Calculated properties

Ge3Hf3N8 (space group P-6) | LDA (remark: doubtful: it includes the strain energy of another functional's geometry) | energy of formation: -0.97 eV per atom
CdZn5S6 (space group P3m1) | MS2 (remark: doubtful: it includes the strain energy of another functional's geometry) | energy of formation: -0.76 eV per atom
δ-MoN (space group P6_3mc) | PBE (remark: doubtful: it includes the strain energy of another functional's geometry) | energy of formation: -0.46 eV per atom [experiment: MoN (phase not stated): formation enthalpy = -70 kJ/mol]
WSi2 (space group Fm-3m) | PBEsol | energy of formation: 0.47 eV per atom [experiment: WSi2 (tetragonal, I4/mmm): formation enthalpy = -22.4 kcal/mol, or -0.324 eV/atom]